Q: What does r2SCAN + Boltzmann transport give for C54 TiSi2(001) with one adsorbed Ta atom per cell (157 Å² surface cell, with a the shortest axis and c the longest) (remark: this method missed its lab check on pure metals; the bare face reconstructs in this cell; includes a change of the whole surface's reconstruction)?
A: The diffuse scattering fraction 1 - p (0 for specular scattering) is 0.779, the excess resistivity × film thickness per surface, thick-film limit, mean over current directions is 12.79 μΩ cm nm, the surface-scattering contribution to the resistivity–thickness product per surface, thick-film limit, current along [100] is 14.17 μΩ cm nm, the surface-scattering contribution to the resistivity–thickness product per surface, thick-film limit, current along [010] is 11.40 μΩ cm nm, the diffuse-scattering cross-section of a single defect is 81.1 Å² and the added resistivity × thickness versus the clean surface, scaled to one defect per nm² is 13.33 μΩ cm nm.

Q: What does ωB97M-V//ωB97X-D3(BJ) give for the gas-phase dissociative electron attachment e⁻ + Hmmp → CH3OCH2C(CH3)OH⁻ + CH3 (parent molecule: 1-methoxy-2-methyl-2-propanol) (remark: not checked against measurements)?
A: The reaction threshold energy from thermochemistry at 0 K is 3.54 eV.

Task: estimate the DFT (r2SCAN) result for interstitial O in amorphous In-Zn oxide (In:Zn = 1:1) (charge 0, as a peroxide ion, with O bonded to Zn at 2.02 Å, In at 2.24 Å, and O bonded to In at 2.19 Å, In at 2.32 Å) (remark: a learned potential made the glass).
Answer: distance between the two bonded oxygen atoms 1.470 angstrom, harmonic wavenumber of the highest localised defect vibration (host immobilised) 885 cm^-1 and ⟨q_Bader⟩ of those O atoms -0.71 e

Task: estimate the r2SCAN+rVV10 result for lanthanum-doped Hf0.5Zr0.5O2, monoclinic P21/c polymorph, 6.25% cation-site substitution, 1.56% of O sites vacant as compensation (clamped to the polar phase's (111) plane at +2% biaxial strain, in its own lowest orientation, one quasi-random Hf15Zr15La2O63 cell).
Answer: mass density ρ 8.090 g/cm³ and effective polar-mode frequency 326 cm^-1

Q: What does ωB97X-D3(BJ) give for the gas-phase protolysis RuCp2 + HI → RuCpI + CpH?
A: The Ru–C bond distance (reacting bond, first reactant) is 2.17 angstrom, the MBO(Ru–C) for the reacting bond in the first reactant is 2.44, the first reactant's Hirshfeld charge on ruthenium is 0.30 e, the d(H–I) of the reacting bond in the second reactant is 1.61 angstrom and the Mayer bond order of the second reactant's reacting hydrogen–iodine bond is 0.99.

Q: What does r2SCAN on r2SCAN+rVV10 geometries give for a surface Ge atom (bonded to 3 Ge, and to I of the adsorbate; 0.5 Å below the adsorbate-free surface's top heavy atom; one of 2 alike) beside reacted SiH2I2 (split into H2ISi (on Ge) and I (on Ge)) on pristine p(2×2)-reconstructed Ge(100) with buckled dimers (coverage 0.78 per nm²) (remark: other products may be lower)?
A: The Bader atomic charge q(Ge) in the electronic ground state is 0.23 e, the Q_Bader of Ge (final state, incl. core-hole charge) is -0.09 e and the highest minus lowest initial-state Ge 3d5/2 core-level shift (CLS) among like atoms is 0.07 eV.

Task: estimate the PBEsol on HSE06 geometries result for Ga replacing Hf (Ga_Hf) in ordered Hf0.5Zr0.5O2 (space group Pc) (polar orthorhombic phase, Hf and Zr in alternate (001) planes, charge +1, spin 1, about C1 symmetry, nucleus: O with 1 Hf at 2.02 Å, 1 Zr at 2.12 Å and 1 O at 2.26 Å, 2.86 Å from the atom with the most spin) (remark: a lower, rearranged state exists).
Answer: ¹⁷O isotropic hyperfine coupling constant -11.3 MHz, ¹⁷O dipolar hyperfine coupling T (A∥ = a_iso + 2T) -38.3 MHz, ¹⁷O quadrupolar coupling constant CQ -7.86 MHz and Voronoi spin population of the atom 0.502 electrons

Task: estimate the r2SCAN-D4//ωB97X-D3(BJ) result for gaseous TiCl2(NEtMe) (name: dichloro(ethylmethylamido)titanium) (remark: not checked against measurements).
Answer: IP_vert 7.40 eV, IE_ad (rearranged cation structure) 7.08 eV, vertical electron affinity EA_v 0.64 eV, EA (adiabatic) 1.08 eV and VDE of the anion 1.57 eV

Q: What does ωB97X-D3(BJ) give for gaseous O3⁺ (doublet, much stretched, cation of: ozone) (remark: DFT may falsely share the charge between the ion's pieces)?
A: The shortest O-O distance is 1.134 Å and the O-O-O angle is 117 degrees.

Task: estimate the LAK on r2SCAN geometries result for an O atom (bonded to 2 In and 1 Ga; 3.42 Å from the defect) at an O vacancy (charge 0; the missing O was bonded to 2 In and 2 Ga; nearest metals Ga at 1.5 Å, Ga at 1.7 Å, In at 2.3 Å, In at 2.4 Å and Ga at 3.4 Å) in amorphous In-Ga-Zn-O (In:Ga:Zn = 4:1:1) (remark: such values missed their lab check; a learned potential made the glass; the structure isn't a minimum in HSE06).
Answer: ¹⁷O quadrupolar coupling constant C_Q 3.62 MHz

Task: estimate the r2SCAN+rVV10 result for a free-standing (001) film of 6 cation layers cut from monoclinic (P21/c) ZrO2 (with 3 H2O taken up on each face per 27 Å² cell) (remark: not checked against measurements; some molecules are loosely bound and turn easily; sensitive to the arrangement of H).
Answer: bond length averaged over cation layer 1 counting inward from the surface with the higher vacuum level E_vac 2.142 angstrom, bond length averaged over cation layer 2 counting inward from the surface with the higher vacuum level E_vac 2.143 angstrom, bond length averaged over cation layer 3 counting inward from the surface with the higher vacuum level E_vac 2.144 angstrom, bond length averaged over cation layer 4 counting inward from the surface with the higher vacuum level E_vac 2.144 angstrom, bond length averaged over cation layer 5 counting inward from the surface with the higher vacuum level E_vac 2.144 angstrom and bond length averaged over cation layer 6 counting inward from the surface with the higher vacuum level E_vac 2.155 angstrom

Q: What does r2SCAN+rVV10 give for the reaction O-H* + Ru(tmm)(CO)3 → O-Ru(CO)3(tmm·H)* (Ru(tmm)(CO)3 = tricarbonyl(trimethylenemethane)ruthenium) at a full inhibitor layer of 3-hexyne (bound by hexyne + H* → C6H11*; 2.8 per nm²), less one molecule per cell, on Cu2O(100) with bridging OH at an areal density of 5.6/nm², standing in for copper's native oxide (1.43 nm² cell) (remark: not checked against measurements)?
A: The apparent activation energy relative to the separated reactants is 0.66 eV, the activation barrier from the adsorbed state is 1.49 eV, the ETS(inhibited) − ETS(uninhibited), each at its best site is 0.47 eV and the reaction energy with the products still adsorbed, referenced to the separated reactants is -0.04 eV.

Q: What does rev-vdW-DF2 give for the dissociation of adsorbed CCHO into adsorbed CCO and H on Ir(211) (remark: this method missed its lab check)?
A: The intrinsic activation energy of the surface step, from the adsorbed reactant is 0.73 eV.

Task: estimate the G₀W₀@r2SCAN + r2SCAN relaxation energies result for Zr on Si's site in alpha-Si3N4 (space group P31c) (on the 6c site with 4 N neighbours at a mean 1.74 Å) (remark: less sure for a partly filled d or f shell; a charge may not be stable; an unsure finite-size correction; the carriers may be the host's own; the host's gap may be too narrow; not converged with the cell's size; not checked against measurements).
Answer: charge-state transition level (3-/4-) referenced to the VBM 6.18 eV

Q: What does r2SCAN+rVV10 give for EtOH adsorbed on 4H-SiC(0001), with one OH on each top Si atom (coverage 1.02 per nm², intact) (remark: an idealized termination)?
A: The O-H(surf)···O hydrogen bond length (shortest, H···O) is 1.61 angstrom and the largest adsorption-induced change in O-H bond length is 0.018 angstrom.

Task: estimate the transition-state theory on rev-vdW-DF2//r2SCAN+rVV10 result for the reaction HfCl4 → HfCl3* + Cl* at a full inhibitor layer of ethanol (bound by EtOH → C2H5O* + ½ H2; 6.7 per nm²), less one molecule per cell, on clean TiN(100) (1.78 nm² cell, gas at 10 Pa) (remark: not checked against measurements; from a constrained structure, not a true saddle; the rate leaves out the wait in a deeper state, so may be far too fast; the top may be a constrained point on the way into the layer; with estimated vibrations).
Answer: log10(net TOF / s⁻¹) at 150 °C, without competing reactions 0.1, log10(net TOF / s⁻¹) at 250 °C, without competing reactions 0.0 and log10(net TOF / s⁻¹) at 350 °C, without competing reactions -0.1

Q: What does PBEsol on HSE06 geometries give for P on Al's site in wurtzite AlN (space group P63mc) (charge -3, spin 1/2, about C1 symmetry, nucleus: Al with 4 N at 1.85 to 1.90 Å, 5.64 Å from the atom with the most spin) (remark: this charge is never the stable one)?
A: The e²qQ/h of ²⁷Al is 3.18 MHz and the Voronoi spin population of the atom is 0.003 electrons.

Q: What does hybrid DFT (HSE06) give for one Cl atom replacing one O atom in amorphous In-Ga oxide (In:Ga atomic ratio 1:1) (at an O site originally bonded to Ga at 1.98 Å, Ga at 2.04 Å, In at 2.16 Å, In at 2.54 Å, Fermi level at the conduction band minimum, against ½Cl2 and ½O2) (remark: a learned potential made the glass; not checked against measurements; one site in one model; in a larger cell the conduction band may take its electrons)?
A: The ΔEf (charge -1) is 4.20 eV.

Q: What does r2SCAN+rVV10 give for an N dangling bond (backed by three Ga) near the interface of Si3N4 on the polar faces of Al0.25Ga0.75N (0.9 Å into the Al0.25Ga0.75N from interface 2, the N face, (000-1), of Al0.25Ga0.75N against Si3N4, total charge 0, reaction: N-H + H′2 → N-H′ + HH′) (remark: one path at one site in one model; an end point may not be fully relaxed; the path dips below its end; not checked against measurements)?
A: The energy of the final state relative to the initial state is 0.00 eV.

Q: What does optB88-vdW//rev-vdW-DF2 give for the reaction MoF5* + SiI3* → MoF4* + SiFI3* on Si-terminated Mo3Si(110) (remark: this method puts whole depositions too far uphill; a bond is so stretched that an adsorbate may be little more than its pieces)?
A: The reaction energy for separately adsorbed reactants and products is -0.68 eV.

Task: estimate the r2SCAN ΔSCF result for a Zn atom (neighbours O at 1.91, 2.00 and 2.14 Å; H at 1.81 Å; nearest metal Ga at 2.83 Å; 1.81 Å from the defect) at an O vacancy holding one H (charge +1; as H on metal; the missing O was bonded to 1 In, 1 Ga and 1 Zn; nearest metals Zn at 1.9 Å, In at 2.2 Å, Zn at 2.7 Å, Ga at 2.9 Å and In at 3.2 Å) in low-density non-crystalline InGaZnO4 (mass density 5.24 g/cm³) (remark: not checked against measurements; a learned potential made the glass; without the cell's charged background, about 0.2 eV higher per unit of positive charge).
Answer: Zn 2p core-level shift (CLS) from the mean Zn binding energy in the pristine film 0.87 eV

Q: What does ωB97M-V//ωB97X-D3(BJ) give for gaseous Mo(allyl) (name: (allyl)molybdenum) (remark: not checked against measurements)?
A: The IP_vert is 6.49 eV, the AIE is 5.93 eV and the vertical electron affinity EA_v is 0.49 eV.

Task: estimate the PBEsol + Landauer transport result for the fcc-Rh(111)/C40-TaSi2(0001) interface (listed from the bottom up, matched at 3:1 surface cells, strained by up to 1.3%, close-packed rows parallel) (remark: the same calculation in r2SCAN missed its lab check on sharp joins of pure metals; an idealized interface).
Answer: specific resistance (resistance × area) 2.31 fΩ m², R̄ (incident from bottom Rh) 88.3 %, R̄ for electrons incident from the upper TaSi2 28.4 % and specific Landauer conductance (per unit area) 0.2530 ×10¹⁵ S/m²

Task: estimate the B2GP-PLYP-D3(BJ)//ωB97X-D3(BJ) result for the gas-phase dissociative electron attachment e⁻ + C6F14 → CF3CFCF2CF2CF2CF3⁻ + F (parent molecule: perfluorohexane) (remark: not checked against measurements).
Answer: reaction threshold energy from thermochemistry at 0 K 2.05 eV

Q: What does optB88-vdW//rev-vdW-DF2 give for Rh(CH3)(PF3)2* → Rh(PF3)2* + CH3* on Rh(111) (remark: this method puts whole depositions too far uphill)?
A: The reaction energy for separately adsorbed reactants and products is 0.03 eV.

Task: estimate the DFT (r2SCAN) result for H at the fcc Cu Σ9 (221)[1-10] symmetric tilt GB (most stable site, one solute atom per 0.77 nm²).
Answer: distance between the hydrogen solute and its closest copper neighbor 1.78 angstrom, atoms-in-molecules (AIM) charge of the H solute atom -0.27 e and H solute Voronoi volume 8.2 Å3

Q: What does DFT (LDA) give for tetragonal (P42/nmc) ZrO2 with Al on 12.5% of the cation sites, Ge on 6.25% of the cation sites and compensating vacancies on 3.12% of the O sites (stress-free, one quasi-random Zr26Al4Ge2O62 cell) (remark: not checked against measurements; the tetragonal cell is distorted, and is tetragonal only on average)?
A: The mean optical dielectric constant is 5.15.

Task: estimate the r2SCAN+rVV10 result for Pca2₁ Hf0.5Zr0.5O2 with 6.25% Ga on cation sites, compensated by vacancies on 1.56% of O sites ((111) film at +2% biaxial strain, one quasi-random Hf15Zr15Ga2O63 cell).
Answer: effective coordination number around Ga 5.1, mean interatomic distance from Ga to its bonded neighbors 1.979 angstrom, effective coordination number around Hf 6.5, mean interatomic distance from Hf to its bonded neighbors 2.132 angstrom, effective coordination number around Zr 6.4 and mean interatomic distance from Zr to its bonded neighbors 2.142 angstrom

Task: estimate the r2SCAN+rVV10 result for the reaction Hf-O + HCl → Hf-Cl + H-O of one molecule with one Hf-O bond in amorphous HfSiO4 (at one 2.16 Å bond picked as typical, with the attacked Hf bonded to 7 O, and the leaving O to 1 Si and 2 Hf at angles of 91° and 137° to the bond) (remark: this method missed its lab check on reaction energies; a learned potential made the glass; the search is unsure in glasses with a metal; the attacked bond doesn't fully break).
Answer: ΔG_rxn (25 °C, each gas at 1 bar) 0.91 eV, ΔG_rxn (400 °C, each gas at 1 bar) 1.50 eV and ΔG_rxn (900 °C, each gas at 1 bar) 2.26 eV

Task: estimate the r2SCAN+rVV10 result for one Sb atom on suspended single-layer 1H-WS2 containing one W vacancy (at the transition state for passing through).
Answer: out-of-plane distance from the center plane of the sheet 1.58 angstrom, QB(Sb) 1.03 e, atomic moment of antimony by Hirshfeld analysis 0.54 μ_B, net spin moment 1 μ_B, nearest-neighbor Sb–S distance 2.40 angstrom and E_def(sheet) 1.85 eV

Q: What does LAK on r2SCAN geometries give for an In atom (bonded to 6 O; 3.71 Å from the defect) at an O vacancy (charge +2; the missing O was bonded to 4 In; nearest metals In at 2.3 Å, In at 2.4 Å, In at 2.4 Å, In at 2.8 Å and In at 3.4 Å) in amorphous In-Ga-Zn oxide (In:Ga:Zn = 10:1:1) (remark: such values missed their lab check, which had only other elements; a learned potential made the glass)?
A: The ¹¹⁵In quadrupolar coupling constant C_Q is -247 MHz.

Q: What does r2SCAN+rVV10 give for a surface O atom (bonded to 3 Hf, and to Hf of the adsorbate; 1.3 Å below the adsorbate-free surface's top heavy atom) beside the adsorbed product of the step O-Hf(NMe2)3* → O-HfH(NMe2)2* + MeN=CH2 (earlier: Hf(NMe2)4 binds at O-H and loses NMe2 as HNMe2) on monoclinic HfO2(-111) hydroxylated to 2.3 bridged and 2.3 terminal OH groups/nm² (coverage 0.76 per nm²) (remark: the product may have lower forms)?
A: The minimum O–Hf bond length is 2.19 angstrom, the longest O–Hf bond length is 2.30 angstrom and the substrate–adsorbate bond distance d(O–Hf) is 2.14 angstrom.